DFT results

| compound | space group | case | theory | result |
|---|---|---|---|---|
| Na2SrPbSnTeSe3 | R3m | - | r2SCAN+rVV10 | V/N 28.9 A^3/atom |
| Cd9In14GeS32 | C2/m | neutral missing In atom | r2SCAN | change in total cell magnetization due to one vacancy 1 Bohr magnetons |